{"formula": "Ni2Si", "sg": "Fm-3m", "case": "(111) surface, 15.2 Å film", "xc": "r2SCAN+rVV10", "remark": "doubtful: it includes the strain energy of another functional's geometry", "surface energy σ [J m⁻²]": 1.79}
{"formula": "rhombohedral InAlTe2(11-20) slab", "sg": "R3m, No. 160", "case": "4.1 Å slab", "xc": "PET-OMAD-S (machine-learned potential)", "surface energy σ [J m⁻²]": 0.14}
{"formula": "Pt4Cu", "sg": "I4/m", "case": "(110) surface, 12.9 Å film", "xc": "r2SCAN+SOC", "remark": "doubtful: it includes the strain energy of another functional's geometry", "surface energy σ [J m⁻²]": 2.32}
{"formula": "tetragonal Sc4TiN4(100) slab", "sg": "I4/m, No. 87", "case": "10.4 Å slab", "xc": "PET-OMat-S (machine-learned potential)", "surface energy σ [J m⁻²]": 1.70}